AgTaW2 [Cmm2]; EAM (force field) (remark: without LO-TO splitting); highest-frequency Γ mode without LO–TO splitting: 211 1/cm
MgZn2Se3 [P3m1], on the lattice of MgZn2S3; DFT-PBEsol (remark: without LO-TO splitting); highest-frequency Γ mode without LO–TO splitting: 406 1/cm